Calculated properties

crystal & system & theory & remark & apparent barrier (transition state vs. separated reactants) [eV] & energy barrier with respect to the adsorbed state [eV] \\
\hline
dried amorphous SiO2, with strained, exposed Si and 1.4 free OH per nm² & reaction [C4H9S]* + MoCl5 → Cl* + [C4H9S]MoCl4 at a full inhibitor layer of butanethiol (bound by BuSH → C4H9S* + H*; 0.7 per nm²), 1.45 nm² cell & HSE06-D3(BJ)//r2SCAN+rVV10 & not checked against measurements; an unconfirmed saddle; one patch of a glass that a learned potential made; the slab has a lower form & -0.10 & 0.94 \\